Computed values

InAl<sub>3</sub>P<sub>3</sub>Sb (Pm, no. 6) was studied in GAM, where its calculated energy gap equals 0.9 eV.

A Mo-on-Nb substitution (Mo<sub>Nb</sub>) (site 1 of 2) in ZrNb<sub>2</sub>WN<sub>4</sub> (P3m1, no. 156) (1 out of 8) was studied in r2SCAN+SOC (remark: doubtful: it includes the strain energy of another functional's geometry), where its energy of substitution equals 1.8 eV.

Rb<sub>3</sub>KZnP<sub>2</sub> (R3m, no. 160) was studied in PET-MAD-S 1.6 (machine-learned potential), where its incompressibility equals 17 GPa.

InAl<sub>4</sub>As<sub>2</sub>Sb<sub>3</sub> (Cm, no. 8) was studied in DFT-r2SCAN, where its harmonic mean of the directional hole effective masses equals 0.207 m0.

Within DFT-HSE06, InAlO<sub>2</sub> (R-3m, no. 166) is found to have a calculated energy gap between occupied and unoccupied states of 0.037 eV.

The (110) facet of thortveitite-type scandium pyrogermanate (C2/m, no. 12) (10.3 Å thick layer) was studied in DFT-PBEsol, where its conduction band minimum below the vacuum level equals 3.3 eV.

Within DFT-r2SCAN, the (11-20) facet of BaPtZn (P-6m2, no. 187) (17.5 Å thick layer) is found to have a work function φ of 2.7 eV.

Within DFT-r2SCAN, Zr<sub>4</sub>AlAs (P4/mcc, no. 124) is found to have an average DOS within approximately ±0.4 eV of the Fermi level of 0.612 states/eV per atom.

Within DFT-HSE06, Pd2Si5GeP4 (P1) is found to have a ΔE<sub>f</sub> of -0.3 eV atom⁻¹.

A neutral vacant As site (Va<sub>As</sub>) (site 2 of 5) in Ga<sub>7</sub>PAs<sub>5</sub>Sb (Cm, no. 8) (42-atom supercell, elemental reference states) was studied in DFT-HSE06 (remark: doubtful: it includes the strain energy of another functional's geometry), where its formation energy equals 4.0 eV.

A S-on-O substitution (S<sub>O</sub>) in Fr<sub>2</sub>WOCl<sub>5</sub> (I4mm, no. 107) (1 out of 4) was studied in DFT-r2SCAN, where its a equals 7.288 Å, its lattice parameter c equals 10.72 Å, its mean dopant–nearest-neighbour distance equals 2.145 Å and its change in cell volume per atom equals 0.636 %.

Within vdW-DF3-opt1, the (11-20) facet of K<sub>2</sub>CuIrH<sub>6</sub> (P-3m1, no. 164) (5.6 Å thick layer) is found to have an ionization potential of 3.5 eV.